DFT results

According to MS-PBEl, SrMg4Ge3 (space group P4/mmm) has a density of states within about 0.2 eV of the Fermi energy of 0.151 states/eV per atom.
At the DFT (LDA) level, MgRhSc2 (space group P4/mmm, #123) (remark: doubtful) shows a density of states within about 0.2 eV of the Fermi energy of 0.858 states/eV per atom and a ⟨v_F⟩ of 2.714 10⁵ m/s.
At the HISS level, CoCu2Al4 (space group C2/m) shows a density of states within about 0.2 eV of the Fermi energy of 0.292 states/eV per atom.
At the AM05 level, δ-AuSn (space group P63/mmc, #194) (-2% biaxial strain in the (0001) plane) shows a density of states within about 0.2 eV of the Fermi energy of 0.333 states/eV per atom, a ⟨v_F⟩ of 11.65 10⁵ m/s and a mean in-plane stress σ_∥ (positive = tensile) of -3.137 GPa.
At the r2SCAN+SOC level, Sc2Rh4Pd2B (space group I4/mmm) shows a density of states within about 0.2 eV of the Fermi energy of 0.842 states/eV per atom.
According to DFT-PBEsol, Co2YZr (space group P4/mmm, #123) has a density of states within about 0.2 eV of the Fermi energy of 0.779 states/eV per atom, a ⟨v_F⟩ of 3.192 10⁵ m/s, a degree of spin polarisation around E_F of -6.69 % and a largest atomic spin magnetic moment of 0.610 Bohr magnetons.
At the DFT-PBEsol level, AuCd2Zn3 (space group R-3m, #166) (-1% biaxial strain in the (0001) plane) shows a density of states within about 0.2 eV of the Fermi energy of 0.255 states/eV per atom and a mean in-plane stress σ_∥ (positive = tensile) of -1.166 GPa.
At the DFT-HSE06 level, Al3CoHfNi2Zr2 (space group Amm2, #38) (+2% biaxial strain in the (001) plane) shows a density of states within about 0.2 eV of the Fermi energy of 0.467 states/eV per atom, an E_strain of 7.858 meV/atom and a mean in-plane stress σ_∥ (positive = tensile) of 4.071 GPa.
At the r2SCAN+rVV10 level, MoReS4 (space group P-6m2, #187) (at 0.5 GPa) shows a density of states within about 0.2 eV of the Fermi energy of 0.426 states/eV per atom, a degree of spin polarisation around E_F of 56.75 % and a largest atomic spin magnetic moment of 0.743 Bohr magnetons.
According to r2SCAN+rVV10, AsNi3Sr4 (space group Pmm2, #25) (on the lattice of Sr4Ni3P) has a density of states within about 0.2 eV of the Fermi energy of 0.542 states/eV per atom.
At the optB86b-vdW level, CuIn3La3Pt2 (space group P-62m, #189) shows a density of states within about 0.2 eV of the Fermi energy of 0.610 states/eV per atom.
At the rSCAN level, PtS2SnTe2 (space group P2/m, #10) (on the lattice of TiPtS2Te2) shows a density of states within about 0.2 eV of the Fermi energy of 0.255 states/eV per atom.
At the r2SCAN+SOC level, Zr2TaGe6 (space group C222) shows a density of states within about 0.2 eV of the Fermi energy of 0.287 states/eV per atom.
At the vdW-DF3-opt2 level, AlFeSi2 (space group Cmcm, #63) (+4.5% uniaxial strain along [001]) shows a density of states within about 0.2 eV of the Fermi energy of 0.383 states/eV per atom.
According to DFT-HSE06, Ag2Cu7 (space group P-31m, #162) (+4.5% shear strain between [0001] and [1-100]) has a density of states within about 0.2 eV of the Fermi energy of 0.203 states/eV per atom.
At the DFT-PBEsol level, Nb2Mo3N5 (space group P-6m2) shows a density of states within about 0.2 eV of the Fermi energy of 0.411 states/eV per atom.
According to DFT-PBEsol, Al4Ba2CuIr (space group Amm2, #38) (-2.4% biaxial strain in the (100) plane) has a density of states within about 0.2 eV of the Fermi energy of 0.529 states/eV per atom, an E_strain of 8.287 meV/atom and a mean in-plane stress σ_∥ (positive = tensile) of -2.475 GPa.
According to TM, C5Nb2Ta2 (space group Cm, #8) (+2.4% biaxial strain in the (001) plane, other dimensions held) has a density of states within about 0.2 eV of the Fermi energy of 0.385 states/eV per atom.
According to DFT (LDA), Ir2Mo3NiSi3 (space group P3m1, #156) has a density of states within about 0.2 eV of the Fermi energy of 0.575 states/eV per atom.
At the DFT-r2SCAN level, HfNbSnTi (space group P4mm, #99) shows a density of states within about 0.2 eV of the Fermi energy of 0.654 states/eV per atom, a ⟨v_F⟩ of 3.951 10⁵ m/s, a VRH shear modulus G of 53.83 GPa, a VRH-averaged elastic modulus E of 141.4 GPa, a C11 of 170.7 GPa and a C12 of 115.6 GPa.
At the DFT-r2SCAN level, SrNi2GaAl (space group I-4m2) shows a density of states within about 0.2 eV of the Fermi energy of 0.612 states/eV per atom.
At the DFT-PBEsol level, CoNi3Sn2 (space group P-3m1, #164) (-2.4% biaxial strain in the (0001) plane) shows a density of states within about 0.2 eV of the Fermi energy of 0.640 states/eV per atom, an E_strain of 20.79 meV/atom and a mean in-plane stress σ_∥ (positive = tensile) of -10.68 GPa.
According to vdW-DF2, ordered Zr0.5Ti0.5S0.5Se1.5 (space group Pm, #6) has a density of states within about 0.2 eV of the Fermi energy of 0.104 states/eV per atom.
At the DFT-PBEsol level, Hf4LiRu5 (space group P4/mmm, #123) (on the lattice of Hf4Ru5Zn) (remark: doubtful: the average over energy may be far from the value at the Fermi level itself, and can even change the other way) shows a density of states within about 0.2 eV of the Fermi energy of 0.701 states/eV per atom.